DFT results

We ran r2SCAN+rVV10 on C5H15NO6P2 (P-1) and found that its elastic constant (C24) is 1.5 GPa, its elastic constant (C25) is -4.9 GPa, its elastic constant (C26) is 0.3 GPa, its elastic constant (C34) is 7.6 GPa, its elastic constant (C35) is -2.2 GPa and its elastic constant (C36) is 0.6 GPa. We ran r2SCAN meta-GGA on PuTl4O5 (I4/m) and found that its net moment is 0.00 μB/atom.